First-principles data

Formula & Space group & Case & Method & ΔE vs. the undeformed cell [meV/atom] & Mean in-plane normal stress in the tension-positive convention [GPa] \\
\hline
Fe2PtNi & Pmmm & +4.5% biaxial strain in the (010) plane & EAM (force field) & -3.116 & -2.565 \\
CoFeTe2 & Imm2, orthorhombic & +1.2% biaxial strain parallel to (001) & PET-OMat-S (machine-learned potential) & 1.875 & 1.379 \\